DFT results

non-crystalline In–Ga–Zn oxide with [In]:[Ga]:[Zn] = 1:3:2, O atom (bonded to 2 In and 2 Ga; 3.17 Å from the defect) at interstitial H (charge -1; as a hydroxyl; nearest metals Ga at 2.5 Å, Zn at 2.5 Å, Zn at 2.6 Å, Ga at 2.7 Å and In at 2.9 Å) by r2SCAN meta-GGA (remark: such values missed their lab check; a learned potential made the glass; metals trap two of the electrons, and in HSE06 such forms are almost never as stable as charge +1; includes a lasting rearrangement of the glass) -> quadrupole coupling C_Q of ¹⁷O -3.16 MHz, field-gradient asymmetry η 0.80
amorphous InGaZnO4 (cooled at 3 K/ps), O atom (bonded to 2 In, 1 Ga and 1 Zn; 2.96 Å from the defect) at an O vacancy with one H 2.3 Å away (charge -1; as H on metal; the missing O was bonded to 2 In and 1 Ga; the metals nearest to the vacant site are Ga at 1.4 Å, In at 1.8 Å, In at 2.2 Å, Ga at 3.3 Å and Zn at 3.5 Å) by LAK on r2SCAN geometries (remark: such values missed their lab check; a learned potential made the glass; metals trap two of the electrons, and in HSE06 such forms are almost never as stable as charge +1) -> quadrupole coupling C_Q of ¹⁷O -2.38 MHz
amorphous In-Ga oxide (In:Ga = 1:5), O atom (bonded to 1 In and 2 Ga at 1.80 to 2.18 Å) (the 2nd highest in coupling of 3 such), defect-free, quenched sample 4 by HSE06 on r2SCAN geometries (remark: such values missed their lab check; a learned potential made the glass; the sign means little, as η is near 1) -> quadrupole coupling C_Q of ¹⁷O 5.45 MHz
non-crystalline In–Ga–Zn oxide with [In]:[Ga]:[Zn] = 1:4:1, O atom (bonded to 3 Ga at 1.80 to 1.93 Å), melt-quench model no. 7, without defects by r2SCAN meta-GGA (remark: such values missed their lab check; a learned potential made the glass) -> quadrupole coupling C_Q of ¹⁷O 5.38 MHz, field-gradient asymmetry η 0.38
non-crystalline In–Ga–Zn oxide with [In]:[Ga]:[Zn] = 2:1:2, O atom (bonded to 2 In and 2 Zn at 1.96 to 2.20 Å), melt-quench model no. 5, without defects by r2SCAN meta-GGA (remark: such values missed their lab check; a learned potential made the glass) -> quadrupole coupling C_Q of ¹⁷O -2.33 MHz, field-gradient asymmetry η 0.41
amorphous oxide of In and Ga in the atomic ratio 2:1, O atom (bonded to 4 In at 2.11 to 2.18 Å) (the lower in coupling of 2 such), melt-quench model no. 5, without defects by HSE06 on r2SCAN geometries (remark: such values missed their lab check; a learned potential made the glass) -> quadrupole coupling C_Q of ¹⁷O 1.96 MHz
amorphous oxide of In and Zn in the atomic ratio 1:2, O atom (bonded to 4 Zn; 3.13 Å from the defect) at an O vacancy (charge 0; the missing O was bonded to 1 In and 3 Zn; nearest metals Zn at 1.6 Å, In at 1.6 Å, Zn at 2.2 Å, Zn at 2.8 Å and In at 3.3 Å) by r2SCAN meta-GGA (remark: such values missed their lab check; a learned potential made the glass; it may ionize in a larger cell) -> quadrupole coupling C_Q of ¹⁷O -2.51 MHz, field-gradient asymmetry η 0.60
amorphous In-Ga oxide (In:Ga = 3:1), O atom (bonded to 2 In and 2 Ga; 2.77 Å from the defect) at an O vacancy holding one H (charge +1; as H on metal; the missing O was bonded to 3 In; nearest metals In at 2.2 Å, In at 2.5 Å, In at 2.6 Å, In at 2.8 Å and Ga at 3.0 Å) by HSE06 on r2SCAN geometries (remark: such values missed their lab check; a learned potential made the glass) -> quadrupole coupling C_Q of ¹⁷O 3.44 MHz
Ga₂O₃ (amorphous), O atom (bonded to 3 Ga at 1.89 to 1.97 Å), melt-quench model no. 6, without defects by r2SCAN meta-GGA (remark: such values missed their lab check; a learned potential made the glass) -> quadrupole coupling C_Q of ¹⁷O 4.67 MHz, field-gradient asymmetry η 0.34
amorphous In-Ga-Zn oxide (In:Ga:Zn = 5:1:6), O atom (bonded to 1 In and 2 Zn; 3.53 Å from the defect) at interstitial H (charge -1; as a hydroxyl; nearest metals Zn at 2.5 Å, Zn at 2.6 Å, Ga at 2.6 Å, Zn at 2.7 Å and Zn at 3.0 Å) by LAK on r2SCAN geometries (remark: such values missed their lab check; a learned potential made the glass; it may ionize in a larger cell; metals trap two of the electrons, and in HSE06 such forms are almost never as stable as charge +1; includes a lasting rearrangement of the glass) -> quadrupole coupling C_Q of ¹⁷O 4.49 MHz
amorphous oxide of Ga and Zn in the atomic ratio 5:1, O atom (bonded to 2 Ga and 1 Zn; 3.86 Å from the defect) at an O vacancy holding two H (charge 0; as two H on metals; the missing O was bonded to 3 Ga; nearest metals Ga at 1.8 Å, Ga at 2.1 Å, Ga at 2.2 Å, Ga at 3.1 Å and Zn at 3.4 Å) by r2SCAN meta-GGA (remark: such values missed their lab check; a learned potential made the glass) -> quadrupole coupling C_Q of ¹⁷O 5.88 MHz, field-gradient asymmetry η 0.55
amorphous In-Ga-Zn oxide (In:Ga:Zn = 1:2:1), O atom (bonded to 2 Ga and 1 Zn; 3.59 Å from the defect) at an O vacancy (charge 0; the missing O was bonded to 1 In, 1 Ga and 1 Zn; nearest metals Ga at 1.7 Å, In at 1.8 Å, Zn at 1.9 Å, Ga at 3.7 Å and In at 4.0 Å) by LAK on r2SCAN geometries (remark: such values missed their lab check; a learned potential made the glass) -> quadrupole coupling C_Q of ¹⁷O 4.58 MHz
In₂O₃ (amorphous), O atom (bonded to 4 In at 2.13 to 2.37 Å), melt-quench model no. 6, without defects by HSE06 on r2SCAN geometries (remark: such values missed their lab check; a learned potential made the glass) -> quadrupole coupling C_Q of ¹⁷O -2.47 MHz
amorphous oxide of In and Zn in the atomic ratio 5:1, O atom (bonded to 4 In at 2.10 to 2.34 Å), melt-quench model no. 4, without defects by r2SCAN meta-GGA (remark: such values missed their lab check; a learned potential made the glass) -> quadrupole coupling C_Q of ¹⁷O 2.47 MHz, field-gradient asymmetry η 0.36
amorphous oxide of In and Ga in the atomic ratio 1:1, O atom (bonded to 1 In and 2 Ga; 3.41 Å from the defect) at interstitial H (charge -1; as H on metal; nearest metals Ga at 1.5 Å, Ga at 2.6 Å, Ga at 2.9 Å, In at 2.9 Å and Ga at 3.0 Å) by HSE06 on r2SCAN geometries (remark: such values missed their lab check; a learned potential made the glass; usually not the lowest form at this charge; includes a lasting rearrangement of the glass) -> quadrupole coupling C_Q of ¹⁷O 4.93 MHz
amorphous oxide of Ga and Zn in the atomic ratio 1:2, O atom (bonded to 1 Ga and 2 Zn at 1.85 to 2.00 Å), melt-quench model no. 7, without defects by r2SCAN meta-GGA (remark: such values missed their lab check; a learned potential made the glass) -> quadrupole coupling C_Q of ¹⁷O 4.32 MHz, field-gradient asymmetry η 0.50
amorphous In-Ga-Zn oxide (In:Ga:Zn = 2:3:1), O atom (bonded to 2 Ga and 1 Zn; to 2 Ga and 2 Zn without the defect; 2.23 Å from the defect) at an O vacancy (charge +2; the missing O was bonded to 1 In and 2 Ga; nearest metals Ga at 2.4 Å, In at 2.5 Å, Ga at 3.4 Å, In at 3.4 Å and Ga at 3.4 Å) by LAK on r2SCAN geometries (remark: such values missed their lab check; a learned potential made the glass; includes a lasting rearrangement of the glass; the sign means little, as η is near 1) -> quadrupole coupling C_Q of ¹⁷O -4.51 MHz
non-crystalline In–Ga–Zn oxide with [In]:[Ga]:[Zn] = 2:1:3, O atom (bonded to 2 In and 1 Zn; to 2 In and 2 Zn without the defect; 2.03 Å from the defect) at interstitial H (charge +1; as a hydroxyl; nearest metals Zn at 2.2 Å, Zn at 2.4 Å, Zn at 2.4 Å, Zn at 2.5 Å and Zn at 3.2 Å) by HSE06 on r2SCAN geometries (remark: such values missed their lab check; a learned potential made the glass; includes a lasting rearrangement of the glass) -> quadrupole coupling C_Q of ¹⁷O 4.52 MHz
amorphous Ga-Zn oxide (Ga:Zn = 1:1), O atom (bonded to 2 Ga and 1 Zn; 3.35 Å from the defect) at interstitial H (charge -1; as H on metal; nearest metals Zn at 1.7 Å, Zn at 1.7 Å, Zn at 2.8 Å, Zn at 3.1 Å and Ga at 3.2 Å) by r2SCAN meta-GGA (remark: such values missed their lab check; a learned potential made the glass; usually not the lowest form at this charge) -> quadrupole coupling C_Q of ¹⁷O 5.09 MHz, field-gradient asymmetry η 0.67
amorphous oxide of In and Zn in the atomic ratio 2:1, O atom (bonded to 4 In; 3.77 Å from the defect) at an O vacancy holding one H (charge +1; as H on metal; the missing O was bonded to 1 In and 2 Zn; nearest metals Zn at 1.9 Å, In at 1.9 Å, Zn at 2.4 Å, In at 3.4 Å and In at 3.5 Å) by LAK on r2SCAN geometries (remark: such values missed their lab check; a learned potential made the glass) -> quadrupole coupling C_Q of ¹⁷O -2.46 MHz
amorphous In-Zn oxide (In:Zn = 1:1), O atom (bonded to 2 In and 2 Zn; 2.88 Å from the defect) at an O vacancy (charge +2; the missing O was bonded to 2 In and 2 Zn; nearest metals In at 2.2 Å, Zn at 2.3 Å, Zn at 2.5 Å, In at 2.7 Å and Zn at 2.9 Å) by HSE06 on r2SCAN geometries (remark: such values missed their lab check; a learned potential made the glass; includes a lasting rearrangement of the glass) -> quadrupole coupling C_Q of ¹⁷O -1.94 MHz
amorphous oxide of Ga and Zn in the atomic ratio 2:1, O atom (bonded to 1 Ga and 2 Zn; 3.92 Å from the defect) at interstitial H (charge +1; as a hydroxyl; nearest metals Ga at 2.4 Å, Zn at 2.5 Å, Zn at 2.6 Å, Ga at 2.8 Å and Ga at 3.1 Å) by HSE06 on r2SCAN geometries (remark: such values missed their lab check; a learned potential made the glass) -> quadrupole coupling C_Q of ¹⁷O 5.69 MHz
non-crystalline In–Ga–Zn oxide with [In]:[Ga]:[Zn] = 1:3:6, O atom (bonded to 4 Zn; 3.10 Å from the defect) at an O vacancy holding one H (charge -1; as H on metal; the missing O was bonded to 2 Ga and 1 Zn; nearest metals Ga at 1.7 Å, Zn at 1.9 Å, Ga at 2.5 Å, Zn at 3.2 Å and Ga at 3.3 Å) by LAK on r2SCAN geometries (remark: such values missed their lab check; a learned potential made the glass; it may ionize in a larger cell; metals trap two of the electrons, and in HSE06 such forms are almost never as stable as charge +1) -> quadrupole coupling C_Q of ¹⁷O 1.32 MHz
amorphous oxide of In and Ga in the atomic ratio 1:2, O atom (bonded to 1 In and 2 Ga; 3.10 Å from the defect) (the lower in coupling of 2 such) at an O vacancy (charge 0; the missing O was bonded to 2 In and 1 Ga; nearest metals Ga at 1.4 Å, In at 2.1 Å, In at 2.5 Å, Ga at 2.9 Å and Ga at 3.3 Å) by LAK on r2SCAN geometries (remark: such values missed their lab check; a learned potential made the glass) -> quadrupole coupling C_Q of ¹⁷O 3.21 MHz
non-crystalline In–Ga–Zn oxide with [In]:[Ga]:[Zn] = 3:1:1, O atom (of a hydroxyl; neighbours Ga at 1.93 Å (which has 4 O), Zn at 2.08 Å (5 O), In at 2.22 Å (6 O); H at 1.015 Å; 1.01 Å from the defect) at interstitial H (charge -1; as a hydroxyl; nearest metals Ga at 2.4 Å, Zn at 2.5 Å, In at 2.6 Å, In at 2.8 Å and In at 2.9 Å) by r2SCAN meta-GGA (remark: such values missed their lab check; a learned potential made the glass; it may ionize in a larger cell; metals trap two of the electrons, and in HSE06 such forms are almost never as stable as charge +1; includes a lasting rearrangement of the glass) -> quadrupole coupling C_Q of ¹⁷O -3.45 MHz, field-gradient asymmetry η 0.52
non-crystalline In–Ga–Zn oxide with [In]:[Ga]:[Zn] = 10:1:1, O atom (bonded to 2 In and 1 Ga; 2.77 Å from the defect) at an O vacancy holding two H (charge +2; as one H on metal and a hydroxyl; the missing O was bonded to 2 In and 1 Ga; nearest metals Ga at 1.8 Å, In at 2.0 Å, In at 2.3 Å, In at 3.2 Å and In at 3.5 Å) by LAK on r2SCAN geometries (remark: such values missed their lab check; a learned potential made the glass) -> quadrupole coupling C_Q of ¹⁷O 4.42 MHz
non-crystalline In–Ga–Zn oxide with [In]:[Ga]:[Zn] = 3:2:1, O atom (bonded to 1 Ga and 3 Zn; 2.73 Å from the defect) at an O vacancy (charge +2; the missing O was bonded to 1 In, 1 Ga and 2 Zn; nearest metals In at 2.2 Å, Zn at 2.3 Å, Ga at 2.5 Å, Zn at 2.6 Å and In at 3.6 Å) by HSE06 on r2SCAN geometries (remark: such values missed their lab check; a learned potential made the glass; includes a lasting rearrangement of the glass) -> quadrupole coupling C_Q of ¹⁷O 2.87 MHz
amorphous oxide of Ga and Zn in the atomic ratio 1:5, O atom (bonded to 3 Zn; to 4 Zn without the defect; 3.21 Å from the defect) at an O vacancy (charge +2; the missing O was bonded to 2 Ga and 1 Zn; nearest metals Zn at 2.3 Å, Ga at 2.9 Å, Ga at 2.9 Å, Zn at 3.0 Å and Zn at 3.2 Å) by LAK on r2SCAN geometries (remark: such values missed their lab check; a learned potential made the glass; includes a lasting rearrangement of the glass) -> quadrupole coupling C_Q of ¹⁷O 3.75 MHz
non-crystalline In–Ga–Zn oxide with [In]:[Ga]:[Zn] = 1:1:2, O atom (bonded to 3 In and 1 Ga; to 3 In and 1 Zn without the defect; 3.61 Å from the defect) at an O vacancy holding one H (charge -1; as H on metal; the missing O was bonded to 1 In, 1 Ga and 2 Zn; nearest metals In at 1.7 Å, Zn at 2.1 Å, Zn at 2.2 Å, Ga at 2.6 Å and Ga at 3.5 Å) by r2SCAN meta-GGA (remark: such values missed their lab check; a learned potential made the glass; metals trap two of the electrons, and in HSE06 such forms are almost never as stable as charge +1) -> quadrupole coupling C_Q of ¹⁷O 2.73 MHz, field-gradient asymmetry η 0.37